Formula & Case & Method & Remark & Standard Gibbs free energy change at 25 °C [kJ mol⁻¹] \\
\hline
the aqueous conversion of [Fe(CH2N5)(OH)(H2O)4] (octahedral, quintet, ligand bound by 1 ring N) to [Fe(CH2N5)(OH)(H2O)2] (tetrahedral, quintet, ligand bound by 1 ring N) & balanced by liquid water; ligand, in any protonation state: 5-aminotetrazolate & LC-ωPBE-D3(BJ)/SMD//B3LYP-D4 with no outer waters & not checked against measurements & -9.4 \\